crystal, space group, case, functional, remark, result
surface reaction HCOOH(ads) + F(ads) → HCOO(ads) + HF(ads) on Pt(111), -, -, rev-vdW-DF2, this method missed its lab check; a lower minimum lies just before the saddle; the top lies below the separated reactants or products, activation barrier from the separately adsorbed reactants -0.33 eV
rhombohedral YOF, R-3m, Cr on Y's site, r²SCAN, -, "distance from the Cr atom to its nearest neighbour, O (charge +3) 1.63 Å; displacement of the Cr atom from the lattice site (charge +3) 0.75 Å; distance from the Cr atom to its nearest neighbour, O (charge +2) 1.68 Å; displacement of the Cr atom from the lattice site (charge +2) 0.70 Å; distance from the Cr atom to its nearest neighbour, O (charge +1) 1.78 Å; displacement of the Cr atom from the lattice site (charge +1) 0.60 Å"
orthorhombic-phase (100) Hf0.5Zr0.5O2 on top of a-SiO2, -, added Al atom (bonded to 5 O at 1.72 to 1.95 Å; 0.2 Å into the amorphous SiO2 from the interface) at an O vacancy with 2 Al in place of Zr and Hf beside it (charge -2; 0.8 Å into the orthorhombic Hf0.5Zr0.5O2 from the interface) in a stack, PBEsol ΔSCF on HSE06 geometries, atoms' shifts narrowly missed their lab check; one small model of the interface; the alloy is an ordered stand-in; includes a wider rearrangement of the stack; atoms move off their sites, "core-level Al 2p binding energy (from the valence band maximum of orthorhombic Hf0.5Zr0.5O2, calibrated to one measured line) 72.21 eV"
α-cristobalite SiO2(101) slab bearing 4.9 single silanols (≡Si-OH) per square nanometer of surface, -, "band of the antisymmetric deformation of CH3 bonded to two Al (2 modes per cell) at the reacting site after the step O-SiMe3* + Al2Me6 → O-Al2Me5* + SiMe4 (earlier: SiMe3(NMe2) binds at O-H and loses NMe2 as HNMe2), cell area 1.6 nm²", rev-vdW-DF2, not checked against measurements; the product may have lower forms, "infrared intensity (per cell, field normal to the surface) 0.3 km/mol"
B-Nb2O5, #15, "Sn-on-Nb substitution (SnNb), atoms exchanged with reservoirs of the pure elements", HSE06, a hybrid suits this metal reservoir poorly; not checked against measurements, formation energy with Fermi level at valence band top (charge +1) 4.95 eV
monoclinic ZrO2, P21/c, "Cl on O's site next to Si on Zr's site, charge +1, on the O site with 3 Zr at 2.05 to 2.16 Å", r²SCAN, -, Bader charge of Zr (one atom 4.0 Å from the defect's centre) 2.66 e; Bader charge of O (one atom 4.2 Å from the defect's centre) -1.36 e; Bader charge of O (one atom 5.1 Å from the defect's centre) -1.35 e; Bader charge of O (one atom 5.3 Å from the defect's centre) -1.35 e; Bader charge of O (one atom 5.5 Å from the defect's centre) -1.34 e
amorphous oxide of In and Ga in the atomic ratio 1:5, -, "O atom (bonded to 1 In and 2 Ga; 3.04 Å from the defect) at interstitial H (charge -1; as H on metal; nearest metals Ga at 1.6 Å, Ga at 2.1 Å, In at 2.9 Å, Ga at 3.0 Å and Ga at 3.0 Å)", r²SCAN, "not checked against measurements; a learned potential made the glass; usually not the lowest form at this charge; without the cell's charged background, about 0.2 eV higher per unit of positive charge; with the core hole its sign may differ", initial-state O 1s binding-energy shift (relative to its element's mean in the defect-free film) -0.25 eV; initial-state O 1s binding-energy shift (relative to the same atom without the defect) -0.09 eV
SiClN(CH3)2* dissociation to SiN(CH3)2* and Cl* on NiSi(010) with mixed Ni/Si termination (indexed with b < a < c), -, -, harmonic transition-state theory on r2SCAN+rVV10//rev-vdW-DF2, the same calculation in rev-vdW-DF2 missed its lab check on barriers, "log10 of the forward rate constant in s⁻¹ (200 °C) 4.5; log10 of the forward rate constant in s⁻¹ (300 °C) 6.0; log10 of the forward rate constant in s⁻¹ (400 °C) 7.0; log10 of the backward rate constant in s⁻¹ (300 °C, per site at unit coverages) 6.1"
TiN, Fm-3m, "B step (close-packed, with a triangular microfacet) on the Ti-ended (111) surface, unreconstructed, one layer high, from the vicinal (332) surface with terraces 13.8 Å wide, lowest-energy edge termination in PBEsol at midway chemical potentials, whose least coordinated atom is Ti with 3 neighbours, with 0.67 more N atoms per period than the crystal and its terraces would have", PBEsol, the same calculation in r2SCAN+rVV10 missed its lab check; the unreconstructed terrace may be unstable against steps, "step formation energy per period (chemical potentials midway between the pure elements' limits) -517 meV; step formation energy per length (chemical potentials midway between the pure elements' limits) -173.6 meV/Å; step formation energy per period (Ti-rich, at pure Ti's chemical potential) 779 meV; step formation energy per period (N-rich, at pure N's chemical potential) -1813 meV"
perovskite SrTiO3 with 4 Sr replaced by Ba in a supercell of 8 formula units, -, "one quasi-random cell, (111) film at 0% biaxial strain, space group Cc, pseudocubic axes a ≤ b ≤ c, single domain at 0 K and fixed strain", LDA, "the same calculation in r2SCAN+rVV10 missed its lab check; for one orientation of the dopants; the cell is polar, so this may be a frozen ferroelectric's response; omits the quantum motion that keeps real SrTiO3 non-polar", lowest principal static permittivity 133; middle principal static permittivity 277; highest principal static permittivity 286
"reaction in water in which H2O2, acting with HF, oxidizes the Ge–Si bond of Ge(OH)3-SiH3 (a molecular model of SiGe)", -, "multi-step oxidation pathway, 3 extra explicit waters, 1 mol L⁻¹ pre-associated etchant", PBE0-D3(BJ)/SMD//B3LYP-D4, this method missed its lab check, Gibbs energy of the product complex relative to the separated reactants (25 °C) -418.1 kJ/mol
O diffusion along the Σ13 (510)[001] symmetric tilt grain boundary in fcc Cu, -, -, PBEsol, the same calculation in r2SCAN missed its lab check, segregation energy from its most stable site in bulk Cu (negative if bound) -1.32 eV
otherwise H-covered AlN(0001), -, "reaction H2O(g) + C2H5* → OH* + C2H6(g) (exchange with a surface group; the molecule's H atom bonds to the surface group's C atom, and the rest of the molecule stays on the surface) at a surface Al atom, H on three top atoms in four, a neighbouring Al bears H, 1.00 nm² cell", r2SCAN+rVV10, "its k-points omit Γ, so the gap may be too wide; the surface rearranged as it relaxed", "highest occupied level of the slab (before the step, relative to vacuum) -7.32 eV; lowest unoccupied level of the slab (before the step, relative to vacuum) -3.37 eV; highest occupied level of the slab (after the step, with any gaseous product gone, relative to vacuum) -7.69 eV"
an O vacancy near the interface of HfO2 on GaAs(110), -, "5.4 Å into the amorphous HfO2 from interface 1, the upper (110) face of GaAs against HfO2, at a site bonded to 3 Hf", HISS, one site in one model; a metastable level in HSE06; not converged with the cell's size; a lower structure may be missing; the same calculation in HSE06 missed its lab check, transition level above valence band of GaAs (+2/+1) 1.32 eV
"BCl3 adsorbed on fluorinated α-Al2O3(0001), with 5.1 terminal F and 5.1 bridging F per nm²", -, "coverage 0.73 per nm², reacted: split into BCl2 (on F) and Cl (on Al), 1 B-Cl bond opened", ωB97M-V//r2SCAN+rVV10, not checked against measurements; other products may be lower, reactive adsorption energy from the gas (negative if exothermic) -0.99 eV
surface dissociation step CH2C(O)CHC(CH)O* + * → CH2CCHC(CH)O* + O* on Al/Ru-terminated RuAl(110), -, -, RPBE//rev-vdW-DF2, -, activation barrier from the adsorbed reactant 0.94 eV
hydrogen-terminated germanium (110) with one Ge-H bond per top-layer atom, -, "etch step (*Ge)(*GeH)2Ge• + CH3Cl(g) → (*Ge)(*GeH)2GeCl + CH3(g) (the dangling bond taking Cl from CH3Cl), 1.36 nm² surface cell", HSE06-D3(BJ)//r2SCAN+rVV10, not checked against measurements, "adsorption energy before reaction (negative if bound) -0.26 eV; reaction energy (from the separated reactants to the separated products) -0.07 eV; reaction energy (from the separated reactants to the adsorbed products, before desorption) -0.22 eV; desorption energy of the gaseous product 0.15 eV"
the reaction SiH3N(CH3)2* → SiH2N(CH3)2* + H* on Si-terminated IrSi(011) (axes b < a < c) precovered with 19.1 Ir per nm², -, 1.57 nm² cell, harmonic transition-state theory on RPBE//rev-vdW-DF2, "the saddle is mainly another motion than the bond's breaking; may be too fast, as any rise to the separated fragments isn't counted", log10 of the reaction probability per collision from the gas (300 °C) -2.4
nitrided SiO2 layer on (11-20)-oriented 4H-SiC, -, Si atom (bonded to 1 H at 1.78 Å and 4 C at 1.89 to 1.95 Å; bonded to the added H; 6.8 Å into the 4H-SiC from the interface) at interstitial H (charge -1; 6.8 Å into the 4H-SiC from the interface) in a stack, r2SCAN ΔSCF on HSE06 geometries, atoms' shifts narrowly missed their lab check; one small model of the interface; the frozen core made Si's shifts 12% too large in test molecules, core-level Si 2p binding-energy shift (relative to the mean line inside the 4H-SiC without the defect) -0.54 eV
clean (110) surface of InP, -, "C atom (in C6H18N3Sn; bonded to 3 H and N; C-N 1.45 Å; one of 4 alike) of reacted Sn(NMe2)4 (split into C6H18N3Sn (on In) and C2H6N (on P)), adsorption density 0.68 nm⁻²", HSE06 ΔSCF on r2SCAN+rVV10 geometries, "its lab check passed, but had no case like this; other products may be lower", "core-level C 1s binding energy (from the vacuum level of the adsorbate-free surface, calibrated to one measured line) 290.24 eV"
elementary step N2O* → NO* + N* on O-covered Rh(111) with 9.9 preadsorbed O atoms per nm², -, surface cell area 1.01 nm², harmonic transition-state theory on RPBE//rev-vdW-DF2, "the barrier may be far too high, as the path may not begin at the reactant's lowest pose; the layer rearranges into a higher form than its reference, and a lower one may exist; the search may have missed a lower arrangement of the layer; the saddle is mainly another motion than the bond's breaking", "log10 of the reaction probability per collision from the gas (300 °C, if the layer doesn't block it) -20.3"
gas-phase dissociation Hf(vinyl)(NMe2)3⁺ → Hf(NMe2)3⁺ + C2H3, -, -, ωB97M-V//ωB97X-D3(BJ), not checked against measurements, dissociation energy at 0 K 2.04 eV
monoclinic HfO2, P21/c, "Si on Hf's site next to Si on Hf's site, net spin 1 μB at charge +1 and 0 μB at charge 0", HISS, "the host also self-traps holes; from an extrapolated curve; such barriers missed their lab check, and real ones can be far lower", classical capture barrier from the configuration-coordinate curves (hole capture at charge 0) 0.00 eV; Marcus capture barrier (hole capture at charge 0) 0.02 eV
reaction Ir(MeCp)(chd)* → Ir(cyclo[C(CH2)CHCHCHCH])(chd)* + H* on Ir(211) precovered with 1.6 (MeCp) per nm², -, "1.82 nm² cell, chd: 1,3-cyclohexadiene", r2SCAN+rVV10//rev-vdW-DF2, "the same calculation in rev-vdW-DF2 missed its lab check on clean surfaces' barriers; an adsorbate's ring lies on the surface, and has nearly left its metal", activation barrier from the adsorbed reactant 1.05 eV